Calculated properties

According to r2SCAN ΔSCF on r2SCAN+rVV10 geometries, an O atom (in C4H13HfN2O; bonded to H and Hf, and to Zr of the surface) of the adsorbed product of the step O-Hf(NMe2)3* + H2O → O-Hf(NMe2)2(OH)* + HNMe2 (earlier: Hf(NMe2)4 binds at O-H and loses NMe2 as HNMe2) on ZrO2(-111) (monoclinic, hydroxylated, bridging OH at 4.5 nm⁻²) (coverage 0.75 per nm²) (remark: not checked against measurements; the product may have lower forms) has a core-level O 1s binding-energy shift (relative to O bonded to 2 H in gaseous H2O) of -3.05 eV, an initial-state part of the O 1s shift (relative to O bonded to 2 H in gaseous H2O) of 0.22 eV and a final-state (screening) part of the O 1s shift (relative to O bonded to 2 H in gaseous H2O) of -3.27 eV. According to r2SCAN+rVV10, the ligand transfer O* + SOF2 → O-SOF* + F*, which hands F to a top Mg atom (originally bonded to 5 O) on clean MgO(100) (1.41 nm² cell) has a zero-point correction to the adsorption energy before reaction of 0.04 eV. According to rev-vdW-DF2//r2SCAN+rVV10, the reaction Hf(NH2)* + F* + NH3(g) → Hf(NH2)2* + HF(g) at a top Hf atom (originally bonded to 6 F; already out on the surface, 6.3 Å from its lattice site) on F-terminated m-HfO2(-111) (18.3 F nm⁻²) (in a rebuilt form of the surface, 1.31 nm² cell) (remark: not checked against measurements; the surface has many rebuilt forms, and lower ones may exist; the surface is metastable, as it has a lower form) has a reaction energy of the ligand's uptake of 0.94 eV. According to hybrid DFT (HSE06), a complex of vanadium at an interstitial site and substitutional Au in Si-I (charge -1, spin 3/2, about C3v symmetry, nucleus: Si with 4 Si at 2.35 to 2.36 Å, 6.09 Å from the atom with the most spin, mean of 6 alike) (remark: sensitive to the k-mesh; the isotropic part lacks core polarization) has a principal ²⁹Si hyperfine value (smallest in size) of 2.56 MHz, a principal ²⁹Si hyperfine value (middle in size) of 2.76 MHz and a principal ²⁹Si hyperfine value (largest in size) of 3.67 MHz. At the r2SCAN ΔSCF level, an In atom (neighbours O at 2.06, 2.15, 2.23, 2.23 and 2.39 Å; H at 1.83 Å; nearest metal Zn at 3.03 Å; 1.83 Å from the defect) at interstitial H (charge -1; as H on metal; nearest metals In at 1.8 Å, In at 2.1 Å, Zn at 2.2 Å, Zn at 2.4 Å and Zn at 3.2 Å) in amorphous oxide with a metal composition of In:Ga:Zn = 1:1:4 (remark: not checked against measurements; a learned potential made the glass; usually not the lowest form at this charge; without the cell's charged background, about 0.2 eV higher per unit of positive charge) shows a core-level In 3d binding-energy shift (relative to its element's mean in the defect-free film) of -0.26 eV. According to hybrid DFT (HSE06), a near-interface V_N in a pseudomorphic Al0.5Ga0.5N/GaN(0001) heterostructure (4.1 Å into the Al0.5Ga0.5N from interface 2, the N face, (000-1), of GaN against Al0.5Ga0.5N, at a site bonded to 2 Al + 2 Ga) (remark: one site in one model) has a net spin moment (charge state +2) of 1 μB, a shortest distance across the vacancy, Ga-Ga (charge state +2) of 3.56 Å and a largest Hirshfeld spin of one atom, on Ga (charge state +2) of 0.17 μB. According to HISS, Mg(C)-Ge(C) in cubic C in No. 227 (net spin 1 μB at charge -1 and 0 μB at charge -2) (remark: it has rearranged away from the named sites; the pair isn't bound at some charges; such values missed their lab check) has a relaxation energy (charge -1, from the geometry of charge -2) of 0.42 eV, a Huang Rhys factor (charge -1, from the geometry of charge -2) of 6.7, an effective phonon energy (charge -1, along the -1/-2 configuration coordinate) of 62 meV, a relaxation energy (charge -2, from the geometry of charge -1) of 0.50 eV, a Huang Rhys factor (charge -2, from the geometry of charge -1) of 7.5 and an effective phonon energy (charge -2, along the -1/-2 configuration coordinate) of 67 meV. At the DFT (r2SCAN) level, an O vacancy near the interface of monoclinic HfO2(001) on amorphous SiO2 (2.2 Å into the amorphous SiO2 from interface 1, total charge 0, reaction: among the atoms of Si-Si + NH3, a step that breaks Si-Si and N-H and forms Hf-O, Hf-N, Hf-O, Si-O and Si-H) (remark: one path at one site in one model; not checked against measurements) shows a reaction energy (final less initial state) of -2.27 eV. According to DFT (r2SCAN), C_i at the C core of the Lomer edge dislocation in cubic SiC in No. 216 (Burgers vector 1/2⟨110⟩, line along ⟨110⟩, glide plane (001), core structure: 5/7 ring, one defect per 12.3 Å of line) (remark: not checked against measurements; the crystal between the cell's cores is strongly sheared) has a transition level above the bulk valence band (+2/+1, at the core) of 0.64 eV, a transition level above the bulk valence band (+1/0, at the core) of 0.83 eV, a transition level above the bulk valence band (0/-1, at the core) of 1.59 eV, a transition level above the bulk valence band (+2/+1, in the bulk) of 0.69 eV and a transition level above the bulk valence band (+1/0, in the bulk) of 1.31 eV. At the DFT (r2SCAN) level, an added Re atom in a-TaB2 (relaxed from the largest voids, mean over sites) (remark: a learned potential made the glass) shows a Bader charge of Re (at rest) of -0.04 e, a Bader volume of Re (at rest) of 14.6 Å³, a magnetic moment of Re (at rest) of 0 μB and a distance from Re to its nearest atom (at rest) of 2.11 Å. According to optB88-vdW//rev-vdW-DF2, the reaction Ni(iPr-amd)2* → Ni(CH3CH(CH3)NC(CH3)NC(CH3)CH3)(iPr-amd)* + H* on Al/Ni-terminated NiAl(110) precovered with 8.5 H per nm² (1.64 nm² cell, iPr-amd: N,N'-diisopropylacetamidinate) (remark: the same calculation in rev-vdW-DF2 missed its lab check on clean surfaces' barriers; the barrier may be far too high, as the path may not begin at the reactant's lowest pose; the surface itself rearranges) has an activation barrier from the adsorbed reactant of 0.81 eV. At the DFT (r2SCAN) level, vacancy-mediated migration of Cd in hexagonal NbN in No. 187 (on Nb's site, paired with a vacancy of Nb) shows a Bader charge of Cd (in the lowest state) of 0.89 e, a magnetic moment of Cd (in the lowest state) of 0.04 μB, a relaxation volume (in the lowest state) of -1.4 Å³, a shortest Cd-N distance (in the lowest state) of 2.30 Å and a shortest Cd-Nb distance (in the lowest state) of 2.84 Å. At the rev-vdW-DF2 level, the surface reaction N2H4(ads) + F(ads) → NH2NH(ads) + HF(ads) on Mo(321) bearing 10.8 preadsorbed F per nm² (1.11 nm² cell) shows a N-H distance in the transition state (breaking bond) of 1.34 Å, a H-F distance in the transition state (forming bond) of 1.13 Å, a magnitude of the transition state's imaginary frequency (rigid slab) of 436 cm-1, a net Bader charge on the adsorbate in the transition state of -0.46 e and a zero-point correction to the forward barrier of -0.13 eV. At the LAK on r2SCAN geometries level, R-3c α-Ga2O3 with 1.56% Sn_Ga (Sn concentration 6.5×10²⁰ cm⁻³) (periodic array of neutral dopants, at the undoped r2SCAN lattice, no spin-orbit coupling) (remark: not checked against measurements) shows a shift of the valence band edge on doping (aligned at the host's cores) of -0.026 eV, a spectral weight kept by the valence band edge of 98 %, a share of the valence band edge on Sn of 0.1 %, a shift of the conduction band edge on doping (aligned at the host's cores) of -0.064 eV, a spectral weight kept by the conduction band edge of 99 % and a share of the conduction band edge on Sn of 2.2 %. At the DFT-PBEsol level, a W adatom on bare GaAs(110) (including any reaction with the surface) (remark: the same calculation in r2SCAN+rVV10 missed its lab check; may include a change of the surface itself; an atom lies within the surface; it reacts with the surface, and a lower structure may well be missing) shows a binding energy against the free atom (positive if bound) of 5.95 eV. At the PBEsol on HSE06 geometries level, Se on N's site in beta-Si3N4 in P63/m (charge +2, spin 1/2, on the N site with 3 Si at a mean 1.73 Å, about C3h symmetry, nucleus: Se with 3 Si at 2.25 Å, part of the defect and with the most spin) (remark: the isotropic part lacks core polarization; in a test radical the isotropic part was over 25% off the all-electron value) shows an isotropic ⁷⁷Se hyperfine coupling a of 75.9 MHz and an axial ⁷⁷Se hyperfine coupling b (A∥ = a + 2b) of 281 MHz. At the ωB97M-V/SMD//B3LYP-D4 with 12 explicit outer waters level, aqueous [Ge(C7H4O3)(OH)4]²⁻ (octahedral, singlet, ligand bound by 1 carboxyl O and 1 phenolic O; ligand, in any protonation state: salicylate) shows a total intrinsic atomic orbital charge on the outer waters of -0.66 e. According to HSE06-D3(BJ)//r2SCAN+rVV10, the reaction Ga* + 3 F* + H(Me2amd)(g) → Ga vacancy + GaF2(Me2amd)(g) + HF(g) (Me2amd = N,N'-dimethylacetamidinate) at a top Ga atom (originally bonded to 6 F) on hexacoordinate site on the (01-12) face of GaF3 (2.01 nm² cell) (remark: r2SCAN+rVV10 missed its lab check on which materials etch) has an overall reaction energy per atom removed of 3.34 eV. According to LAK on r2SCAN geometries, a Zn atom (bonded to 4 O; 3.42 Å from the defect) at interstitial H (charge -1; as a hydroxyl; nearest metals Zn at 2.4 Å, Zn at 2.7 Å, Zn at 2.7 Å, In at 2.8 Å and In at 2.9 Å) in amorphous In-Zn oxide (In:Zn = 1:3) (remark: such values missed their lab check; a learned potential made the glass; it may ionize in a larger cell; metals trap two of the electrons, and in HSE06 such forms are almost never as stable as charge +1; includes a lasting rearrangement of the glass) has a quadrupole coupling C_Q of ⁶⁷Zn of -19.2 MHz. At the r2SCAN+rVV10 level, a ferroelectric o-phase (Pca21) ZrO2 (001) layer between two grounded O-terminated RuO2 (100) contacts (8 cation planes thick, rutile RuO2 strained to fit the film, abrupt single-domain model, polarization counted from cubic fluorite, polarized from bottom to top, with one O moved from the film's outermost layer into the electrode at the top interface, one per 80 Å², neutral cell, planes counted from the interface that the polarization points away from) (remark: not checked against measurements; an electrode reconstructed; the film's middle turned into the tetragonal phase) shows a defect-induced band shift relative to the Fermi level in cation plane 1 of -0.06 eV, a defect-induced band shift relative to the Fermi level in cation plane 2 of -0.11 eV, a defect-induced band shift relative to the Fermi level in cation plane 3 of -0.14 eV, a defect-induced band shift relative to the Fermi level in cation plane 4 of -0.16 eV, a defect-induced band shift relative to the Fermi level in cation plane 5 of -0.18 eV and a defect-induced band shift relative to the Fermi level in cation plane 6 of -0.17 eV. At the PBE0-D3(BJ) on r2SCAN+rVV10 geometries level, the reaction Al-O + NH3 → Al-NH2 + H-O of one molecule with one Al-O bond in amorphous Al2SiO5 (at one 1.8 Å bond picked as typical, with the attacked Al bonded to 4 O, and the leaving O to 3 Al at angles of 123° and 127° to the bond) (remark: a learned potential made the glass) shows a calculated gap of the cell at Γ (before the molecule comes) of 6.47 eV and a calculated gap of the cell at Γ (with the molecule beside it, before it reacts) of 6.55 eV. At the rev-vdW-DF2//r2SCAN+rVV10 level, the reaction YCl3(DME)* + 3 H* (on O) → Y vacancy holding 3 H + YCl3(DME)(g) (DME = 1,2-dimethoxyethane) at a top Y atom (originally bonded to 5 O) on clean Y2O3(111), bixbyite (D5_3) structure (1.94 nm² cell) (remark: not checked against measurements; a state may be metastable) shows a desorption energy of the etch product of 5.79 eV. At the LAK on r2SCAN geometries level, MgZnO2 (Pmc21) with Sb replacing 6.25% of the Zn atoms, i.e. 1.3×10²¹ Sb atoms per cm³ (ordered alloy, periodic array of neutral dopants, at the undoped r2SCAN lattice, site symmetry m, no spin-orbit coupling) (remark: the same calculation in HSE06 missed its lab check; another form is close in energy, and other methods may prefer it) shows an optical effective mass along a (undoped host with as many electrons in rigid bands) of 0.496 m_e, an optical effective mass along b (undoped host with as many electrons in rigid bands) of 0.514 m_e and an optical effective mass along c (undoped host with as many electrons in rigid bands) of 0.505 m_e. At the DD-PBE0 on HSE06 geometries level, N(O)-In(Zn) in wurtzite ZnO in No. 186 (charge +1, spin 1/2, about C1 symmetry, nucleus: Zn with 3 O at 1.96 to 1.99 Å and 1 N at 1.98 Å, 1.98 Å from the atom with the most spin) shows a quadrupole coupling eQVzz/h of ⁶⁷Zn of 8.54 MHz and a net spin on the atom (in its Voronoi cell) of 0.018 electrons.